a-HfO2/a-In3GaZn2O8 stack, O atom (bonded to 1 H at 0.96 Å, 1 Zn at 2.04 Å, 1 Hf at 2.16 Å and 1 In at 2.28 Å; bonded to the added H; 1.2 Å into the amorphous In3GaZn2O8 from the interface) at an O vacancy with added NH (charge +2; 0.4 Å into the amorphous In3GaZn2O8 from the interface) in a stack by HSE06 (remark: one small model of the interface; includes a wider rearrangement of the stack; the passivant doesn't stay bonded at the defect; a lower structure may be missing) → ground-state IAO charge of O -0.85 e
β-Si3N4(0001) with NH2 at 6.0 × 10¹⁴ cm⁻² and NH at 6.0 × 10¹⁴ cm⁻², reaction N-H* + SiMe2Cl2 → N-SiMe2Cl* + HCl (first ligand exchange), periodic cell with a 1.50 nm² cross section by rev-vdW-DF2//r²SCAN+rVV10 (remark: r2SCAN+rVV10 missed its lab check on barriers; other bonds change too) → ΔE‡_rev (adsorbed products → TS) 1.21 eV, effective barrier with desorption included (largest climb from any state to a later one along the reaction path) 1.01 eV
non-crystalline In–Ga–Zn oxide with [In]:[Ga]:[Zn] = 1:1:2, O atom (bonded to 1 In, 1 Ga and 2 Zn; 3.26 Å from the defect) at interstitial H (charge +1; as a hydroxyl; nearest metals Zn at 2.4 Å, Zn at 2.6 Å, Zn at 2.8 Å, Ga at 2.9 Å and In at 3.0 Å) by HSE06 on r²SCAN geometries (remark: such values missed their lab check; a learned potential made the glass; includes a lasting rearrangement of the glass) → ¹⁷O C_Q 3.16 MHz
aqueous-phase Si-N cleavage by HF + H3PO4 in Si(NHSiH3)2F-NHSiH3 (SiN cluster model), 3 extra explicit H2O, [preassociated etchant] = 1 M, associative mechanism by PBE0-D3(BJ)/SMD//B3LYP-D4 (remark: this method missed its lab check; the change with temperature is unreliable; another of the molecules may react from a side branch more easily; rough, as its top isn't a saddle; ωB97M-V's Si-N barriers are far below those from measured etch rates) → log10(k_Eyring/s⁻¹) per bond at 80 °C with 1 mol/L pre-associated etchant 5.4